Calculated properties

Calculations on the NH2* + O* -> NH* + OH* step on the Al-terminated NiAl(100) slab with harmonic transition-state theory on r²SCAN+rVV10//rev-vdW-DF2 (remark: the same calculation in rev-vdW-DF2 missed its lab check on barriers) yield a base-10 logarithm of the per-site forward rate constant in s⁻¹ at 200 °C and unit coverages of -0.8, a base-10 logarithm of the per-site forward rate constant in s⁻¹ at 300 °C and unit coverages of 1.6, a base-10 logarithm of the per-site forward rate constant in s⁻¹ at 400 °C and unit coverages of 3.3 and a log10 of the reverse rate constant in s⁻¹ at 300 °C, per site at unit coverages of 8.5.
With rev-vdW-DF2, we obtain for the reaction HI* → H* + I* on Ru(0001) precovered with 3.1 Me-amd per nm² (1.59 nm² cell, Me-amd: N,N'-dimethylacetamidinate) (remark: this method missed its lab check on clean surfaces' barriers; the saddle is mainly another motion than the bond's breaking) an activation barrier relative to the adsorbed reactant of 0.22 eV and an activation barrier for the back reaction starting from separately adsorbed products of 2.58 eV.
With r²SCAN on HSE06 geometries, we obtain for nickel at the magnesium position (Ni_{Mg}) in MgO (charge -1, spin 1/2, about D2h symmetry, nucleus: Mg with 6 O at 1.99 to 2.12 Å, 4.23 Å from the atom with the most spin, mean of 2 alike) a ²⁵Mg quadrupolar coupling constant C_Q of -5.90 MHz and a Voronoi spin population of the atom of 0.001 electrons.
With r2SCAN, we obtain for Cr-segregated Mo(110)/3C-SiC(111) coincidence interface, Si-terminated (interfacial solute density of one atom per 0.84 nm², 6:5 surface cells in coincidence at 19.5°, SiC side strained by 2.3% and 0.2%) (remark: not checked against measurements; an idealized interface, with no sites tried inside the SiC) a free-surface segregation energy of a substitutional solute in molybdenum, segregated to the Mo fracture surface (negative if bound) of -0.49 eV.
Calculations on aqueous [Ce(C3H2O4)2(H2O)4] (square antiprismatic, singlet, ligand bound by 4 carboxyl O; ligand, in any protonation state: malonate) with B3LYP-D4/C-PCM with 12 explicit outer waters yield a d_av(Ce–O_carboxyl) of 2.302 angstrom, a mean Ce–O(aqua) distance of 2.487 angstrom, a n_HB donated to outer-shell waters of 7 and a number of hydrogen bonds accepted from outer-sphere water molecules of 6.
Calculations on missing oxygen atom in amorphous In-Si-Zn oxide with In, Si and Zn in the atomic ratio 3:1:2 (E_F at the CBM, referenced to ½O2) with HISS (remark: a learned potential made the glass; not checked against measurements; some of its traps are shallow in r2SCAN, and may ionise in a larger cell) yield a σ of the defect formation energy E^f over all sampled sites for q = 0 of 0.75 eV.
Calculations on *CH3CH2I → *C2H5 + *I on N(CH3)2*-precovered Mo(110), 4.5 N(CH3)2* nm⁻² (slab cell with a surface area of 1.12 nm²) with r²SCAN+rVV10//rev-vdW-DF2 (remark: not checked against measurements; the program warned about an electronic state; the layer rearranges into a higher form than its reference, and a lower one may exist) yield a reaction energy E_rxn, non-interacting separate adsorbates of -1.90 eV.
Calculations on a Si atom (bonded to 4 O at 1.58 to 1.76 Å; 2.4 Å from the defect's centre; 6.0 Å into the amorphous SiO2 from the other interface) at interstitial H (charge +1; 4.9 Å into the amorphous SiO2 from the interface) in a stack of SiO2/Si0.75Ge0.25(110) strained to Si with PBEsol ΔSCF on HSE06 geometries (remark: atoms' shifts narrowly missed their lab check; one small model of the interface; a final state kept from drawing electrons into an empty level; the frozen core made Si's shifts 12% too large in test molecules) yield a change in the same atom's Si 2p binding energy on introducing the defect of 1.90 eV, an initial-state contribution to the Si 2p core-level shift relative to the same atom without the defect of 1.95 eV and a screening part of the defect-induced Si 2p core-level shift (same atom, with vs. without the defect) of -0.05 eV.
With r²SCAN+rVV10 on rev-vdW-DF2 geometries, we obtain for an ordered monolayer of the amine C4H11N (R-NH2 → RNH2*, R = butyl) on bare Ti(0001) (5.39 molecules per nm², 2 per cell) (remark: this kind of calculation missed its lab check; r2SCAN+rVV10's magnetism here may be an artefact; such changes were mostly too negative; without spin, though the layer may be magnetic; its size may be too small, as electrons may leak into the layer) a work function shift ΔΦ on coating of -3.15 eV.
With rev-vdW-DF2 on r²SCAN+rVV10 geometries, we obtain for one H atom on free-standing graphene with a divacancy whose 4 rim atoms are replaced by N and O in turn (remark: barely checked against measurements) a binding energy E_b at the lowest-energy site (with respect to the isolated atom, positive for binding) of 3.22 eV, a deepest-site binding energy relative to ½ H2 (negative if favourable) of -0.80 eV and a change in adsorption energy from the pristine sheet to the deepest site, negative if more strongly bound of -2.28 eV.
Calculations on a complex of silicon at the aluminum position and a nitrogen-site vacancy (Si_{Al}–V_{N}) in AlN (charge -1, spin 1/2, about Cs symmetry, nucleus: N with 4 Al at 1.86 to 1.93 Å, 3.52 Å from the atom with the most spin, mean of 2 alike) with HSE06 yield a p-projected spin magnetization within the atom's PAW sphere of 0.030 electrons.
With r²SCAN+rVV10, we obtain for tetragonal (P42/nmc) Hf0.25Zr0.75O2 with Si on 6.25% of the cation sites (stress-free, one quasi-random Zr23Hf7Si2O64 cell) (remark: this method missed its lab check; the tetragonal cell is distorted, and is tetragonal only on average) a one third of the trace of the static dielectric tensor at fixed strain of 46.8, a lowest principal clamped static permittivity ε^S of 19.6, a second-largest principal static permittivity at constant strain of 51.1 and a largest principal static dielectric constant at fixed strain of 69.7.
Calculations on the gas-phase abstraction Cu(hfac)(cod) + OH → Cu(cyclo[CH2CH2CHCHCH2CHCHCH])(hfac) + H2O (cod: 1,5-cyclooctadiene, hfac: hexafluoroacetylacetonate) with ωB97M-V//ωB97X-D3(BJ) yield an Eckart transmission coefficient for the highest-energy transition state at 100 °C of 1, an Eckart transmission coefficient for the highest-energy transition state at 200 °C of 1, an Eckart transmission coefficient for the highest-energy transition state at 300 °C of 1 and an Eckart transmission coefficient for the highest-energy transition state at 400 °C of 1.
Calculations on the band of the scissor of NH2 bonded to Si (the lower in wavenumber of 2 such; one mode per cell) at the reacting site after the step N-H* + Hf(NMe2)4 → N-Hf(NMe2)3* + HNMe2 on β-Si3N4(10-10) with NH2 and NH coverages of 4.5 and 4.5 nm⁻² (1.3 nm² per periodic cell) with PBEsol (remark: such values missed their lab check in r2SCAN+rVV10; the product may have lower forms) yield an ω_harm of 1492 cm⁻¹.
Calculations on zinc blende Al0.75Sc0.25N with Si on 2.08% of the cation sites and C on 2.08% of the anion sites (stress-free, one quasi-random Al35Sc12SiCN47 cell) with r²SCAN+rVV10 (remark: not checked against measurements) yield a relative energy (wurtzite phase = 0) of 94.6 meV per formula unit.
With HSE06, we obtain for an O atom (bonded to 1 H at 0.97 Å and 3 Zr at 2.17 to 2.66 Å; bonded to the added H; 2.0 Å into the amorphous ZrO2 from the interface) at interstitial H (charge +1; 2.4 Å into the amorphous ZrO2 from the interface) in a stack of a-ZrO2-coated a-Al2O3 (remark: one small model of the interface) a ground-state IAO charge of O of -0.80 e.